Within r²SCAN+rVV10 with HSE06 band edges, Pm substituting for Mo (Pm_Mo) in 2H-molybdenum(IV) telluride (P6_3/mmc) (remark: further charges may be stable; 4f levels left out) is found to have a transition level ε(1-/0) measured from the VBM of 0.45 eV and a transition level ε(1-/0) measured down from the CBM of 0.74 eV.

Se on Br's site in Ta3SBr7 (Cm) (site 4b at 0.18 0.25 0.27) was studied in r²SCAN+rVV10 with HSE06 band edges, where its transition level ε(0/1+) measured from the VBM equals 0.03 eV, its transition level ε(0/1+) measured down from the CBM equals 1.55 eV, its transition level ε(1-/0) measured from the VBM equals 0.93 eV and its transition level ε(1-/0) measured down from the CBM equals 0.66 eV.

Within DFT-r2SCAN, a neutral vacant Cu site (Va_Cu) in cubic Ca1 Cu3 O12 Rh4 (Im-3) (Cu-rich) (remark: Another defect let the crystal relax to a form that is 3 meV per atom lower, so the crystal may be unstable, though in a metal so small a gain may come from the sampling of k-points) is found to have a formation energy without structural relaxation of 3.39 eV and a net moment change of 3.1 μ_B.

Within DFT-r2SCAN, the C14 WFe2(10-10) surface (outermost layer W2Fe, subsurface 2 Fe) is found to have an atom-projected moment m of the Fe atoms closest to the surface of 3.14 μ_B.

A S-on-Ge antisite defect (S_Ge) in orthorhombic Ge1 Mg2 S4 (Pnma) (in the growth that favours it most) was studied in r²SCAN with HSE06 band edges, where its formation energy (charge +2, Fermi level at VBM) equals -0.58 eV, its formation energy (charge +1, Fermi level at VBM) equals 0.98 eV, its formation energy (charge 0, Fermi level at VBM) equals 2.17 eV, its formation energy (charge -1, Fermi level at VBM) equals 4.45 eV and its formation energy (charge -2, Fermi level at VBM) equals 7.02 eV.

The (001) surface of BaCuP2O7 (P-1) (ending in BaO over PO2, from the bulk band edges) was studied in DFT-HSE06, where its electron affinity χ equals 2.66 eV.

Within r²SCAN+rVV10 with HSE06 band edges, a Sb-on-Al antisite defect (Sb_Al) in tetragonal Al2 Bi1 Sb1 (I-42d) is found to have a no. of unpaired e⁻ (charge +2) of 0.00, a no. of unpaired e⁻ (charge +1) of 1, a no. of unpaired e⁻ (charge 0) of 0.00 and a no. of unpaired e⁻ (charge -1) of 1.

Within DFT-r2SCAN, an Al–Sn defect pair (Al_Zn–Sn_Zn) in zinc(II) oxide is found to have a metastable transition level ε(2+/3+) measured from the VBM of 1.06 eV and a metastable transition level ε(1+/2+) measured from the VBM of 0.99 eV.

Re substituting for Mo (Re_Mo) in 3R-molybdenum(IV) selenide was studied in r²SCAN+rVV10 with HSE06 band edges, where its transition level ε(0/1+) measured from the VBM equals 1.24 eV and its transition level ε(0/1+) measured down from the CBM equals 0.17 eV.

Within DFT-r2SCAN, the tetragonal Ag3 Ca1 La2(100) surface (P4/mmm) (outermost layer half a layer of Ag, subsurface CaLa2) is found to have a surface energy of 0.93 J/m².

Within DFT-r2SCAN, the rhombohedral Ba6 In5 N1(10-11) surface (R-3c) (outermost layer half a layer of N, subsurface In) is found to have a N surface-atom displacement along the outward normal, referenced to the slab center of -0.91 Å.

Within r²SCAN with HSE06 band edges, Y on Si's site in 3C-SiC (F-43m) (remark: further charges may be stable) is found to have a transition level ε(1-/0) measured from the VBM of 1.14 eV and a transition level ε(1-/0) measured down from the CBM of 1.09 eV.

the monoclinic Cu2 Mg1 S2 Se2 Si1(100) surface (C2) (outermost layer half a layer of Cu, subsurface SeS, from the bulk band edges) was studied in DFT-r2SCAN, where its E_vac − E_VBM equals 4.92 eV.

Within r²SCAN+rVV10, a neutral vacant Hg site (Va_Hg) in tetragonal As4 Hg2 Si1 Sn1 (I-4) (site 2a at 0 0 0, Hg-rich) is found to have a formation enthalpy of 1.32 eV.

Within r²SCAN+rVV10 with HSE06 band edges, a vacant Se site (Va_Se) in orthorhombic Ag1 Ba1 La1 S1 Se2 (Cmcm) (remark: further charges may be stable) is found to have a ZPL energy for electron capture by the +2 charge state of 1.26 eV, a relaxation energy for electron capture in charge state +2 of 0.62 eV, a mean phonon energy ħω for electron capture at q = +2 of 13 meV, a lower bound to the Huang-Rhys S factor for electron capture at a centre in charge state +2 of 46.2, a classical electron capture barrier ΔEb (initial charge +2) of 0.16 eV and a luminescence peak if a centre of charge +2 captures an electron radiatively of 0.64 eV.

the tetragonal Ba1 Pd1 Si3(101) surface (I4mm) (outermost layer Si, subsurface Pd and, on the other side, outermost layer Ba, subsurface Si and Si) was studied in DFT-r2SCAN, where its average surface energy equals 0.99 J/m² and its directionally averaged mean tensile surface stress f equals 1.7 N/m.

Within r²SCAN with HSE06 band edges, a vacant Ni site (Va_Ni) in cubic H4 Mg1 Ni1 Sr1 (P2_13) (in equilibrium with the phases into which the crystal would decompose) (remark: further charges may be stable) is found to have a formation energy (charge 0, Fermi level at VBM) of 0.73 eV and a formation energy (charge -2, Fermi level at VBM) of 6.16 eV.

S on N's site in CdCON2H4Cl2 (P-1) was studied in DD-RSH-CAM, where its transition level ε(1-/1+) measured from the VBM equals 4.69 eV and its transition level ε(1-/1+) measured down from the CBM equals 2.67 eV.

Within DFT-HSE06, a vacant O site (Va_O) in laurionite-type lead iodide hydroxide is found to have a transition level ε(0/2+) measured from the VBM of 1.33 eV, a transition level ε(0/2+) measured down from the CBM of 2.36 eV, a transition level ε(2-/0) measured from the VBM of 3.33 eV and a transition level ε(2-/0) measured down from the CBM of 0.35 eV.

The (001) surface of Eu2GeB2O8 (Pbcn) (ending in B over half a plane of Ge, 2 O and O, from the bulk band edges) was studied in DFT-r2SCAN, where its E_vac − E_VBM equals 6.95 eV.

A dilute W solute in L12 Ni3Pt (Pm-3m) was studied in DFT-r2SCAN (remark: it replaces Ni), where its enthalpy of dissolution per solute atom at saturation equals 0.25 eV, its ΔV on adding the solute equals 4.9 Å³ per solute atom and its magnetic moment m of the solute equals -0.1 μ_B.

Within DFT-HSE06, monoclinic F6 Hf1 Mn1 (C2/m) is found to have a calculated monolayer band gap of 6.09 eV.

Within r²SCAN+rVV10 with HSE06 band edges, C substituting for N (C_N) in tetragonal thorium nitride bromide (P4/nmm) (remark: further charges may be stable) is found to have a ZPL energy for electron capture by the 0 charge state of 2.25 eV, a relaxation energy for electron capture in charge state 0 of 0.54 eV, a mean phonon energy ħω for electron capture at q = 0 of 46 meV, a lower bound to the Huang-Rhys S factor for electron capture at a centre in charge state 0 of 11.8, a classical electron capture barrier ΔEb (initial charge 0) of 1.35 eV and a luminescence peak if a centre of charge 0 captures an electron radiatively of 1.71 eV.

A H interstitial (H_i) in monoclinic Ca2 P2 S6 (P2_1/c) (in the growth that favours it most) was studied in r²SCAN with HSE06 band edges (remark: further charges may be stable), where its ΔHf (EF = E_VBM + Eg/2) equals 1.75 eV.

Within r²SCAN+rVV10 with HSE06 band edges, the Se self-interstitial (Se_i) in monoclinic Ag1 As3 K2 Se6 (P2_1/c) (remark: further charges may be stable) is found to have a no. of unpaired e⁻ (charge +2) of 0.00, a no. of unpaired e⁻ (charge +1) of 1, a no. of unpaired e⁻ (charge 0) of 0.00 and a no. of unpaired e⁻ (charge -2) of 0.00.

Within r²SCAN+rVV10 with HSE06 band edges, Li on Mg's site in Mg2CdTe3 (Cc) (site 4a at 0.0 0.25 0.5) (remark: further charges may be stable) is found to have a no. of unpaired e⁻ (charge 0) of 1 and a no. of unpaired e⁻ (charge -1) of 0.00.

Within DD-RSH-CAM, Te on Zn's site in Hg2ZnTe3 (Cc) is found to have a transition level ε(1+/2+) measured from the VBM of 0.16 eV, a transition level ε(1+/2+) measured down from the CBM of 0.72 eV, a transition level ε(0/1+) measured from the VBM of 0.43 eV and a transition level ε(0/1+) measured down from the CBM of 0.46 eV.

the triclinic C16H12NiO12(011) surface (P-1) (outermost layer O, subsurface H and CH) was studied in r²SCAN+rVV10, where its O surface-atom displacement along the outward normal, referenced to the slab center equals 0.12 Å.

Within DFT-r2SCAN, the triclinic O9 P2 Ti2(010) surface (P-1) (outermost layer half a layer of O, subsurface P, from the bulk band edges) is found to have an electron affinity χ of 6.24 eV.

Interstitial F in Y(CN2)F (P21/m) (in equilibrium with the phases into which the crystal would decompose) was studied in r²SCAN with HSE06 band edges (remark: further charges may be stable), where its formation energy (charge 0, Fermi level at VBM) equals 3.80 eV and its formation energy (charge -1, Fermi level at VBM) equals 4.95 eV.

A random alloy of Y0.754Ho0.246N (Fm-3m) was studied in DFT-r2SCAN, where its ΔE_mix equals 0.8 meV/atom, its enthalpic interaction parameter equals 0.009 eV per shared site, its theoretical density equals 6.93 g/cm3 and its relative volume of mixing ΔV_mix/V_Vegard equals 0.0 %.

A vacant O site (Va_O) in monoclinic La5 N1 O2 S4 (C2/m) (site 4i at 0.5 0 0.09) was studied in DFT-HSE06 (remark: further charges may be stable), where its transition level ε(1+/2+) measured from the VBM equals 1.38 eV, its transition level ε(1+/2+) measured down from the CBM equals 0.89 eV, its transition level ε(0/1+) measured from the VBM equals 2.19 eV and its transition level ε(0/1+) measured down from the CBM equals 0.09 eV.